Relaxed structures from a DFT study of these cases:
- tetrakis(dimethylamido)hafnium adsorbed on a full inhibitor layer of benzotriazole (bound by benzotriazole + OH* → C6H4N3* + H2O; 4.2 per nm²) on amorphous HfO2 with 6.7 OH per nm²
- the reaction Hf(NMe2)4 → HfC8H24N4(H)* (in which the surface's O-H bond parts, with what it took from the surface in brackets; Hf(NMe2)4 = tetrakis(dimethylamido)hafnium) at a full inhibitor layer of benzotriazole (bound by benzotriazole + OH* → C6H4N3* + H2O; 4.2 per nm²) on amorphous HfO2 with 6.7 OH per nm²
- the reaction [C6H4N3]* + Hf(NMe2)4 → NMe2* + [C6H4N3]Hf(NMe2)3* (Hf(NMe2)4 = tetrakis(dimethylamido)hafnium) at a full inhibitor layer of benzotriazole (bound by benzotriazole + OH* → C6H4N3* + H2O; 4.2 per nm²) on amorphous HfO2 with 6.7 OH per nm²
- the reaction O-H* + Hf(NMe2)4 → O-Hf(NMe2)3* + HNMe2 (Hf(NMe2)4 = tetrakis(dimethylamido)hafnium) at a full inhibitor layer of benzotriazole (bound by benzotriazole + OH* → C6H4N3* + H2O; 4.2 per nm²) on amorphous HfO2 with 6.7 OH per nm²
- tetrakis(dimethylamido)hafnium adsorbed on a full inhibitor layer of benzotriazole (bound by benzotriazole + OH* → C6H4N3* + H2O; 4.2 per nm²), less one molecule per cell, on amorphous HfO2 with 6.7 OH per nm²
- the reaction Hf(NMe2)4 → HfC8H24N4(H)* (in which the surface's O-H bond parts, with what it took from the surface in brackets; Hf(NMe2)4 = tetrakis(dimethylamido)hafnium) at a full inhibitor layer of benzotriazole (bound by benzotriazole + OH* → C6H4N3* + H2O; 4.2 per nm²), less one molecule per cell, on amorphous HfO2 with 6.7 OH per nm²
- the reaction [C6H4N3]* + Hf(NMe2)4 → NMe2* + [C6H4N3]Hf(NMe2)3* (Hf(NMe2)4 = tetrakis(dimethylamido)hafnium) at a full inhibitor layer of benzotriazole (bound by benzotriazole + OH* → C6H4N3* + H2O; 4.2 per nm²), less one molecule per cell, on amorphous HfO2 with 6.7 OH per nm²
- the reaction O-H* + Hf(NMe2)4 → O-Hf(NMe2)3* + HNMe2 (Hf(NMe2)4 = tetrakis(dimethylamido)hafnium) at a full inhibitor layer of benzotriazole (bound by benzotriazole + OH* → C6H4N3* + H2O; 4.2 per nm²), less one molecule per cell, on amorphous HfO2 with 6.7 OH per nm²

They can include metastable forms and reference structures, such as a clean host or a free molecule. Learned potentials proposed many of the starting structures, and made any amorphous part.

A slab (C38H53Hf29N19O58), relaxed in r2SCAN+rVV10 with the first 49 atoms held:
197
Lattice="11.0452 0 0 -0.3012 10.8186 0 0 0 35" pbc="T T F"
H 3.936 6.808 6
O 4.147 7.473 6.655
H 0.503 1.544 7.021
H 2.618 3.776 7.005
O 1.034 0.885 7.479
O 1.971 3.436 7.627
H 6.892 8.544 7.691
O 1.544 9.102 7.869
O 9.528 8.735 8.066
Hf 3.057 7.979 8.209
H 4.377 10.627 8.22
O 2.018 6.307 8.3
O 4.565 9.685 8.311
O 6.901 8.257 8.61
Hf -0.088 9.996 8.559
O 10.165 4.413 8.75
Hf 2.333 1.742 8.914
O 4.261 1.958 8.916
Hf 1.026 4.792 8.981
H 6.879 6.044 8.958
O 9.872 0.572 9.287
O 6.962 5.309 9.578
O 7.571 2.533 9.751
Hf 8.725 8.243 9.782
O 1.72 0.124 9.932
Hf 5.617 9.168 10.042
O 1.548 3.061 10.13
Hf 8.717 4.309 10.109
O 3.958 7.954 10.117
Hf 5.618 2.347 10.356
O 9.403 6.454 10.389
O 10.53 9.066 10.431
O 5.564 0.263 10.567
Hf 8.797 1.012 10.78
O 7.66 9.826 10.836
O 0.983 5.385 10.872
O 5.046 4.194 10.951
O 6.887 7.56 10.973
O 9.74 2.813 11.216
Hf 6.206 5.764 11.69
O 1.466 8.172 11.661
Hf 0.733 10.249 11.7
Hf -0.152 6.857 11.828
Hf 0.517 3.438 11.92
O 7.726 4.499 11.956
O 4.279 2.079 12.061
O 6.846 1.814 12.203
Hf 3.387 7.977 12.179
O 5.192 9.052 12.168
O 9.97 0.182 12.252
O 1.037 1.457 12.342
O 4.17 6.116 12.364
O 10.325 5.043 12.625
O 2.848 10.149 12.593
Hf 5.187 0.318 12.663
O 9.34 8.131 12.742
Hf 7.372 8.706 12.747
Hf 4.074 3.965 12.781
O 2.125 3.976 13.139
O 6.715 6.891 13.415
Hf 7.484 3.214 13.595
O 5.807 4.32 13.635
O 6.651 10.459 13.562
O 0.445 9.908 13.691
O 0.295 6.981 13.866
Hf 10.786 1.044 13.959
O -0.023 3.132 14.055
O 8.864 1.75 14.251
O 3.046 8.057 14.335
O 4.37 0.394 14.627
Hf 10.414 5.251 14.635
Hf 2.273 10.034 14.633
O 8.367 4.789 14.65
Hf 10.188 8.549 14.733
O 7.914 8.718 14.889
Hf 1.785 3.213 15.048
O 3.794 3.183 15.004
Hf 7.978 0.178 15.147
O 1.639 1.143 15.078
O 6.561 1.941 15.133
Hf 7.53 6.592 15.211
O 9.631 10.526 15.343
O 1.36 5.206 15.457
O 9.522 6.833 15.661
O 0.916 8.673 15.824
Hf 2.179 7.013 15.946
Hf 4.822 1.806 15.986
N 10.298 3.979 16.552
O 6.261 6.481 16.622
N 0.248 3.072 16.727
H 5.289 6.397 16.747
N 3.263 9.819 16.67
O 3.616 6.052 17.018
N 7.162 0.081 17.197
N 3.684 0.166 17.324
N 9.271 3.777 17.322
N 2.893 8.828 17.437
N 6.281 1.023 17.608
C 10.847 2.22 17.677
H 8.759 8.766 17.734
H 1.249 0.628 17.81
O 4.383 3.131 17.801
N 1.114 6.446 17.941
C 9.583 2.695 18.082
C 0.358 1.066 18.229
N -0.117 6.722 18.235
C 7.16 10.149 18.293
H 4.766 2.589 18.52
C 8.115 9.152 18.516
C 3.044 10.713 18.615
Hf 3.754 4.933 18.697
N 1.612 5.41 18.691
C 2.71 9.34 18.678
N 5.99 0.92 18.869
C 8.907 2.114 19.154
C 10.544 5.842 19.197
C 10.733 0.51 19.293
C 6.388 10.679 19.349
H 7.964 2.519 19.491
C 0.592 5.005 19.494
H 8.416 6.167 19.456
N 5.444 5.92 19.601
C 3.218 0.712 19.745
H 3.415 1.776 19.721
C 9.527 1.057 19.778
C 9.297 5.643 19.788
H 1.853 7.739 19.848
C 8.267 8.747 19.823
C 2.171 8.768 19.835
H -0.223 10.432 19.758
N 4.555 6.795 20.101
H 9.052 8.044 20.065
C 0.483 3.97 20.427
N 6.428 5.612 20.403
O 3.517 4.076 20.507
H 9.065 0.598 20.641
H 1.292 3.271 20.575
C 6.476 10.169 20.644
H 6.213 3.258 20.83
C 9.226 4.675 20.759
C 2.746 0.12 20.891
C 7.446 9.222 20.866
C 2.038 9.588 20.927
C 10.324 3.861 21.081
H 8.271 4.468 21.213
C 5.035 7.106 21.335
H 2.375 6.551 21.448
H 5.822 10.514 21.429
H 4.686 1.663 21.453
H 7.088 1.859 21.511
C 6.229 6.361 21.514
C 6.39 2.674 21.73
H 2.645 0.723 21.784
H 10.185 3.082 21.817
H 0.625 6.599 21.754
H 1.594 9.2 21.835
H 7.588 8.828 21.862
H 0.758 1.777 22.019
N 5.104 2.166 22.235
C 1.614 6.45 22.222
H 3.712 8.587 22.208
C 4.6 7.99 22.335
H 6.851 3.333 22.463
Hf 3.264 3.869 22.539
C 6.994 6.465 22.688
H 7.912 5.906 22.815
N 1.709 5.168 22.867
H 1.756 7.272 22.946
C 0.984 1.667 23.079
H 6.167 0.569 23.181
H 1.012 0.585 23.291
C 5.273 1.185 23.324
H 4.396 0.54 23.363
N 2.229 2.308 23.442
H 10.712 5.079 23.376
C 5.361 8.083 23.478
H 0.136 2.073 23.655
C 6.541 7.327 23.658
C 0.662 5.044 23.85
H 6.192 3.561 24.119
N 4.383 4.665 24.123
H 5.365 1.688 24.283
H 5.043 8.751 24.271
H 0.749 4.11 24.404
H 0.694 5.872 24.578
H 2.967 6.165 24.598
H 7.099 7.438 24.58
C 2.507 2.018 24.84
C 5.585 4.184 24.767
H 2.649 0.938 25.011
H 6.221 5.016 25.1
C 3.762 5.592 25.063
H 3.401 2.537 25.187
H 1.672 2.329 25.488
H 4.506 6.3 25.457
H 5.356 3.593 25.675
H 3.341 5.063 25.937

A slab (C36H46Hf29N18O58), relaxed in r2SCAN+rVV10 with the first 49 atoms held:
187
Lattice="11.0452 0 0 -0.3012 10.8186 0 0 0 35" pbc="T T F"
H 3.936 6.808 6
O 4.147 7.473 6.655
H 0.503 1.544 7.021
H 2.618 3.776 7.005
O 1.034 0.885 7.479
O 1.971 3.436 7.627
H 6.892 8.544 7.691
O 1.544 9.102 7.869
O 9.528 8.735 8.066
Hf 3.057 7.979 8.209
H 4.377 10.627 8.22
O 2.018 6.307 8.3
O 4.565 9.685 8.311
O 6.901 8.257 8.61
Hf -0.088 9.996 8.559
O 10.165 4.413 8.75
Hf 2.333 1.742 8.914
O 4.261 1.958 8.916
Hf 1.026 4.792 8.981
H 6.879 6.044 8.958
O 9.872 0.572 9.287
O 6.962 5.309 9.578
O 7.571 2.533 9.751
Hf 8.725 8.243 9.782
O 1.72 0.124 9.932
Hf 5.617 9.168 10.042
O 1.548 3.061 10.13
Hf 8.717 4.309 10.109
O 3.958 7.954 10.117
Hf 5.618 2.347 10.356
O 9.403 6.454 10.389
O 10.53 9.066 10.431
O 5.564 0.263 10.567
Hf 8.797 1.012 10.78
O 7.66 9.826 10.836
O 0.983 5.385 10.872
O 5.046 4.194 10.951
O 6.887 7.56 10.973
O 9.74 2.813 11.216
Hf 6.206 5.764 11.69
O 1.466 8.172 11.661
Hf 0.733 10.249 11.7
Hf -0.152 6.857 11.828
Hf 0.517 3.438 11.92
O 7.726 4.499 11.956
O 4.279 2.079 12.061
O 6.846 1.814 12.203
Hf 3.387 7.977 12.179
O 5.192 9.052 12.168
O 9.966 0.177 12.25
O 1.031 1.46 12.341
O 4.166 6.114 12.367
O 10.326 5.044 12.622
O 2.845 10.164 12.586
Hf 5.178 0.316 12.666
O 9.348 8.117 12.744
Hf 7.368 8.71 12.746
Hf 4.065 3.958 12.787
O 2.119 3.953 13.163
O 6.72 6.891 13.415
Hf 7.473 3.213 13.593
O 5.796 4.312 13.641
O 6.637 10.454 13.564
O 0.445 9.913 13.683
O 0.334 6.979 13.888
Hf 10.787 1.045 13.957
O -0.028 3.126 14.08
O 8.863 1.749 14.229
O 3.035 8.082 14.301
O 4.369 0.397 14.63
O 8.353 4.787 14.649
Hf 10.401 5.237 14.63
Hf 2.274 10.061 14.636
Hf 10.182 8.557 14.722
O 7.922 8.722 14.879
O 3.775 3.145 15.029
Hf 7.989 0.191 15.136
O 1.617 1.136 15.098
O 6.566 1.936 15.133
Hf 1.768 3.202 15.091
Hf 7.538 6.596 15.209
O 9.635 10.532 15.338
O 1.32 5.18 15.448
O 9.532 6.834 15.651
Hf 2.103 7.021 15.833
O 0.9 8.711 15.812
Hf 4.845 1.794 16.018
N 10.269 4.024 16.553
H 5.23 6.447 16.555
O 6.215 6.479 16.577
N 3.298 9.789 16.659
N 0.205 3.137 16.849
O 3.596 6.04 16.802
N 7.396 0.279 17.242
N 3.776 0.116 17.34
N 9.307 4.07 17.423
N 2.884 8.8 17.404
N 6.383 1.073 17.658
O 4.477 3.17 17.736
H 9.397 9.407 17.733
N 1.159 6.491 17.883
C 10.869 2.573 18.025
N -0.008 6.887 18.274
C 9.647 3.184 18.395
C 7.642 10.546 18.361
H 1.323 1.105 18.548
H 4.898 2.723 18.495
Hf 3.918 5.059 18.51
C 8.762 9.73 18.548
C 3.124 10.651 18.626
N 1.73 5.569 18.724
C 2.71 9.295 18.656
C 0.423 1.619 18.847
N 6.238 1.06 18.949
C 7.185 0.214 19.446
C 10.765 6.226 19.431
N 5.843 5.583 19.481
N 5.092 6.711 19.5
C 9.023 2.914 19.614
C 0.813 5.382 19.723
C 3.343 0.627 19.777
H 3.648 1.665 19.792
H 1.792 7.71 19.826
C 2.12 8.735 19.798
H 8.117 3.436 19.899
C 9.062 9.405 19.852
H 8.771 6.87 19.972
H 9.954 8.826 20.048
C 10.85 1.369 20.054
O 3.655 4.185 20.309
C 9.638 6.292 20.254
C 9.662 2.02 20.442
N 6.551 5.396 20.557
H 0.244 0.644 20.728
C 5.381 7.32 20.682
H 4.377 9.236 20.702
C 7.176 10.646 20.756
C 2.762 0.06 20.887
C 0.784 4.564 20.856
C 1.977 9.554 20.891
C 8.262 9.82 20.937
H 1.53 3.797 20.992
C 4.966 8.526 21.253
H 9.247 1.802 21.418
H 6.335 2.61 21.381
C 9.683 5.563 21.418
C 6.292 6.473 21.357
H 6.882 0.182 21.584
C 10.762 4.714 21.711
H 2.752 6.828 21.744
H 2.67 0.681 21.767
H 1.511 9.166 21.789
H 8.527 9.495 21.936
H 8.841 5.579 22.089
H 7.592 3.439 22.296
Hf 3.788 3.967 22.276
C 6.647 2.883 22.394
H 0.908 2.577 22.54
C 5.356 8.781 22.548
H 10.712 4.116 22.613
C 6.698 6.761 22.669
C 2.446 6.719 22.786
H 1.347 6.798 22.825
H 6.868 1.953 22.948
H 5.022 9.695 23.027
N 5.632 3.657 23.067
N 2.907 2.307 23.162
H 7.344 6.094 23.219
H 1.228 1.025 23.291
C 1.482 2.097 23.329
N 2.903 5.459 23.324
H 2.87 7.57 23.339
C 6.194 7.899 23.258
H 3.338 0.354 23.855
H 4.701 1.49 23.905
C 3.623 1.403 24.043
H 1.119 2.468 24.301
H 6.462 8.132 24.282
C 6.005 3.947 24.432
H 6.993 4.43 24.491
C 2.517 5.307 24.71
H 1.426 5.398 24.833
H 5.283 4.618 24.901
H 6.071 3.03 25.041
H 3.398 1.598 25.105
H 2.816 4.329 25.096
H 2.98 6.078 25.345

A slab (C38H53Hf29N19O58), relaxed in r2SCAN+rVV10 with the first 49 atoms held:
197
Lattice="11.0452 0 0 -0.3012 10.8186 0 0 0 35" pbc="T T F"
H 3.936 6.808 6
O 4.147 7.473 6.655
H 0.503 1.544 7.021
H 2.618 3.776 7.005
O 1.034 0.885 7.479
O 1.971 3.436 7.627
H 6.892 8.544 7.691
O 1.544 9.102 7.87
O 9.528 8.735 8.066
Hf 3.057 7.979 8.209
H 4.377 10.627 8.22
O 2.018 6.307 8.3
O 4.565 9.685 8.311
O 6.901 8.257 8.61
Hf -0.088 9.996 8.559
O 10.165 4.413 8.75
Hf 2.333 1.742 8.914
O 4.261 1.958 8.916
Hf 1.026 4.792 8.981
H 6.879 6.044 8.958
O 9.872 0.572 9.287
O 6.962 5.309 9.578
O 7.571 2.533 9.751
Hf 8.725 8.243 9.782
O 1.72 0.124 9.932
Hf 5.617 9.168 10.042
O 1.548 3.061 10.13
Hf 8.717 4.309 10.109
O 3.958 7.954 10.117
Hf 5.618 2.347 10.356
O 9.403 6.454 10.389
O 10.53 9.066 10.431
O 5.564 0.263 10.567
Hf 8.797 1.012 10.78
O 7.66 9.826 10.836
O 0.983 5.385 10.872
O 5.046 4.194 10.951
O 6.887 7.56 10.973
O 9.74 2.813 11.216
Hf 6.206 5.764 11.69
O 1.466 8.172 11.661
Hf 0.733 10.249 11.7
Hf -0.152 6.857 11.828
Hf 0.517 3.438 11.92
O 7.726 4.499 11.956
O 4.279 2.079 12.061
O 6.846 1.814 12.203
Hf 3.387 7.977 12.179
O 5.192 9.052 12.168
O 9.943 0.159 12.263
O 1.003 1.451 12.314
O 4.192 6.131 12.309
O 10.314 5.039 12.634
O 2.836 10.216 12.576
Hf 5.106 0.305 12.682
Hf 7.372 8.717 12.713
Hf 4.041 3.99 12.825
O 9.382 8.084 12.774
O 2.112 3.929 13.183
O 6.735 6.899 13.392
O 6.641 10.436 13.5
Hf 7.422 3.144 13.606
O 0.449 9.891 13.685
O 5.779 4.388 13.828
O 0.402 6.891 13.904
Hf 10.796 1.056 13.953
O 0.002 3.102 14.093
O 8.87 1.782 14.211
O 3.004 8.179 14.222
O 4.398 0.258 14.715
O 8.276 4.758 14.682
Hf 10.302 5.055 14.653
Hf 10.168 8.581 14.712
Hf 2.248 10.062 14.721
O 3.958 3.032 14.803
O 3.442 5.667 14.926
O 7.931 8.713 14.861
Hf 7.962 0.178 15.07
O 1.629 1.137 15.056
O 6.558 1.801 15.084
Hf 1.852 3.179 15.185
Hf 7.569 6.618 15.166
O 9.633 10.525 15.309
Hf 1.884 6.886 15.369
O 1.033 5.033 15.617
O 9.557 6.804 15.635
O 0.906 8.652 15.792
Hf 4.758 4.867 16.05
Hf 4.822 1.678 16.127
O 6.147 6.193 16.387
N 10.05 3.639 16.519
N 0.107 2.936 16.835
O 3.146 3.045 16.942
N 2.984 9.964 16.929
O 5.741 3.358 17.118
N 7.052 10.69 17.129
H 6.707 3.377 17.211
H 9.284 8.838 17.42
N 3.75 0.271 17.524
N 9.175 3.715 17.495
N 2.412 6.276 17.512
N 6.474 0.776 17.632
N 3.563 5.636 17.814
N 2.698 9.026 17.778
H 2.821 3.051 17.851
C -0.049 2.563 18.129
C 7.794 10.24 18.184
C 8.882 9.366 18.274
N 1.54 6.274 18.472
C 9.743 3.065 18.55
H 1.716 1.425 18.687
C 3.715 0.027 18.864
N 6.605 0.939 18.909
C 0.791 1.877 19.015
C 2.947 9.524 19.016
C 3.409 5.192 19.094
C 7.602 0.1 19.316
H 6.408 6.812 19.353
C 2.116 5.594 19.5
C 9.455 9.218 19.518
H 5.207 4.088 19.633
H 8.646 6.03 19.606
H 10.328 8.582 19.613
H 4.372 1.835 19.879
C 9.311 2.917 19.874
C 4.231 4.445 19.946
C 4.003 0.826 19.978
H 8.33 3.248 20.193
C 0.378 1.789 20.328
C 2.773 8.952 20.286
C 6.381 7.063 20.419
H 2.41 7.94 20.398
H 6.758 8.075 20.561
C 7.865 10.728 20.58
C 8.608 6.116 20.697
C 8.946 9.876 20.658
C 10.182 2.312 20.754
C 1.619 5.292 20.772
H 5.35 7.01 20.765
H 1.018 1.289 21.046
H 9.093 7.05 20.985
H 6.844 5.169 21.088
H 9.14 5.265 21.123
H 0.625 5.606 21.067
C 3.819 0.258 21.219
C 3.723 4.145 21.196
N 7.216 6.12 21.194
H 7.779 0.453 21.434
C 3.06 9.748 21.372
C 2.44 4.568 21.608
H 9.436 9.72 21.611
H 9.89 2.197 21.793
H 4.324 3.543 21.866
H 4.055 0.847 22.097
N 6.85 3.478 22.232
H 2.932 9.351 22.373
H 6.014 9.798 22.463
H 2.094 4.296 22.599
N 6.321 2.359 22.651
H 5.349 8.184 22.735
H 10.275 5.122 22.994
N 7.592 4.086 23.192
C 5.999 8.951 23.163
N 7.325 8.427 23.429
H 8.192 10.362 23.354
Hf 7.506 6.38 23.47
H 5.089 4.469 23.844
H 0.273 6.341 23.758
C 10.482 5.647 23.93
C 6.706 2.198 23.954
H 9.219 9.084 24.037
C 8.193 9.45 23.967
H 5.51 9.295 24.087
C 7.538 3.28 24.296
N 9.302 6.328 24.419
H 10.831 4.888 24.649
H 5.656 0.441 24.655
C 4.976 5.087 24.735
H 3.95 5.484 24.73
N 5.942 6.169 24.757
C 6.333 1.246 24.908
H 7.875 9.768 24.973
C 8.067 3.413 25.585
H 5.074 4.429 25.612
C 9.531 6.908 25.725
H 10.335 7.659 25.702
H 8.701 4.25 25.847
C 5.691 7.049 25.879
H 4.66 7.434 25.864
H 6.367 7.906 25.861
H 8.63 7.401 26.097
C 6.846 1.388 26.18
C 7.713 2.451 26.509
H 9.826 6.145 26.462
H 5.825 6.527 26.839
H 6.577 0.672 26.949
H 8.095 2.521 27.521

A slab (C38H53Hf29N19O58), relaxed in r2SCAN+rVV10 with the first 49 atoms held:
197
Lattice="11.0452 0 0 -0.3012 10.8186 0 0 0 35" pbc="T T F"
H 3.936 6.808 6
O 4.147 7.473 6.655
H 0.503 1.544 7.021
H 2.618 3.776 7.005
O 1.034 0.885 7.479
O 1.971 3.436 7.627
H 6.892 8.544 7.691
O 1.544 9.102 7.87
O 9.528 8.735 8.066
Hf 3.057 7.979 8.209
H 4.377 10.627 8.22
O 2.018 6.307 8.3
O 4.565 9.685 8.312
O 6.901 8.257 8.61
Hf -0.088 9.996 8.559
O 10.165 4.413 8.75
Hf 2.333 1.742 8.914
O 4.261 1.958 8.916
Hf 1.026 4.792 8.981
H 6.879 6.044 8.958
O 9.872 0.572 9.287
O 6.962 5.309 9.578
O 7.571 2.533 9.751
Hf 8.725 8.243 9.782
O 1.72 0.124 9.932
Hf 5.617 9.168 10.042
O 1.548 3.061 10.13
Hf 8.717 4.309 10.109
O 3.958 7.954 10.117
Hf 5.618 2.347 10.356
O 9.403 6.454 10.389
O 10.53 9.066 10.431
O 5.564 0.263 10.567
Hf 8.797 1.012 10.78
O 7.66 9.826 10.836
O 0.983 5.385 10.872
O 5.046 4.194 10.951
O 6.887 7.56 10.973
O 9.74 2.813 11.216
Hf 6.206 5.764 11.69
O 1.466 8.172 11.661
Hf 0.733 10.249 11.7
Hf -0.152 6.857 11.828
Hf 0.517 3.438 11.92
O 7.726 4.499 11.956
O 4.279 2.079 12.061
O 6.846 1.814 12.203
Hf 3.387 7.977 12.179
O 5.192 9.052 12.168
O 9.965 0.181 12.252
O 1.026 1.47 12.334
O 4.169 6.135 12.366
O 10.306 5.062 12.64
O 2.838 10.217 12.568
Hf 5.137 0.313 12.672
Hf 7.36 8.703 12.74
Hf 4.039 3.957 12.786
O 9.364 8.107 12.764
O 2.092 4.033 13.171
O 6.724 6.882 13.438
O 6.652 10.444 13.523
Hf 7.434 3.198 13.575
O 5.799 4.359 13.616
O 0.443 9.911 13.684
O 0.374 6.947 13.945
Hf 10.788 1.069 13.956
O -0.009 3.137 14.083
O 8.872 1.796 14.227
O 2.955 8.172 14.225
O 4.403 0.348 14.66
O 3.838 3.049 14.737
O 8.291 4.787 14.702
Hf 10.359 5.152 14.65
Hf 10.154 8.592 14.707
Hf 2.274 10.102 14.663
O 7.895 8.683 14.89
Hf 7.95 0.225 15.095
O 1.605 1.145 15.08
O 6.579 1.874 15.128
Hf 1.837 3.197 15.139
Hf 7.529 6.59 15.231
O 9.604 10.532 15.305
O 1.194 5.102 15.517
O 9.493 6.821 15.632
Hf 1.916 7.01 15.586
O 0.861 8.732 15.832
Hf 4.801 1.859 16.026
O 3.699 6.307 16.116
N 10.149 3.886 16.601
N 0.068 2.959 16.739
N 3.084 10.014 16.827
O 6.361 6.223 16.88
H 6.624 3.642 16.992
O 3.118 3.291 17.076
O 5.664 3.531 17.053
N 7.007 10.758 17.157
N 3.607 0.429 17.347
H 9.106 8.744 17.37
N 9.202 3.798 17.505
Hf 4.4 5.144 17.469
N 6.325 0.709 17.689
H 6.807 6.314 17.734
N 2.745 9.135 17.724
H 1.064 0.517 17.824
C 10.744 2.192 17.794
H 2.581 3.05 17.844
N 1.486 6.437 17.809
C 7.442 9.929 18.144
C 8.447 8.959 18.199
C 0.249 1.021 18.322
C 9.556 2.757 18.312
N 0.332 6.475 18.409
N 2.411 5.701 18.463
C 3.359 0.321 18.675
N 6.12 0.435 18.942
C 2.696 9.794 18.91
C 6.667 10.242 19.277
N 5.068 5.457 19.393
C 8.625 8.311 19.403
C 10.704 0.522 19.46
C 8.971 2.242 19.476
H 6.125 3.633 19.49
C 0.463 5.714 19.536
H 9.424 7.585 19.469
H 3.746 2.265 19.567
C 1.791 5.236 19.586
C 3.389 1.253 19.717
H 4.187 7.343 19.704
H 8.08 2.679 19.909
H -0.256 10.432 19.904
C 9.584 1.148 20.048
C 5.967 4.541 20.074
C 4.764 6.589 20.244
C 2.298 9.356 20.179
H 6.952 4.997 20.274
H 1.982 8.332 20.337
C 10.574 5.362 20.519
H 9.54 5.678 20.453
C 7.826 8.596 20.53
C 6.839 9.559 20.485
H 5.682 7.069 20.605
H 3.259 4.104 20.728
C 2.233 4.44 20.652
H 9.168 0.721 20.95
C 2.989 0.818 20.958
H 5.556 4.238 21.051
H 4.184 6.286 21.133
C 2.284 10.299 21.182
H 6.206 9.766 21.338
H 7.994 8.04 21.446
C -0.035 4.555 21.548
C 1.303 4.112 21.618
H 2.992 1.515 21.787
H 5.557 0.674 22.245
H 1.952 10.019 22.173
H 10.308 4.237 22.311
H 1.968 7.356 22.33
H 4.233 8.468 22.254
H 1.615 3.486 22.447
H 7.964 0.19 22.692
C 6.183 1.353 22.811
C 7.516 1.106 23.055
C 5.657 2.544 23.324
N 4.385 3.04 23.276
C 2.041 7.432 23.423
C 4.227 8.457 23.352
H 1.552 8.368 23.733
H 5.262 8.362 23.696
H 3.854 9.439 23.684
C 8.331 2.022 23.761
H 1.46 6.606 23.841
H 9.379 1.785 23.9
N 4.437 4.165 23.928
N 3.416 7.375 23.873
C 6.47 3.453 24.047
C 7.832 3.205 24.262
N 5.663 4.472 24.418
H 8.459 3.906 24.799
H 1.702 4.447 24.791
Hf 4.146 5.975 25.132
C 1.582 4.612 25.868
H 0.615 5.115 26.021
H 7.26 5.789 26.135
N 5.528 6.951 26.24
H 7.554 7.539 26.162
H 1.52 3.621 26.342
N 2.685 5.387 26.403
H 5.607 9.066 26.402
H 3.986 8.367 26.513
C 6.918 6.733 26.559
C 5.037 8.207 26.784
H 7.083 6.698 27.646
C 2.578 5.559 27.835
H 5.098 8.226 27.881
H 1.651 6.082 28.111
H 3.421 6.139 28.214
H 2.572 4.591 28.357
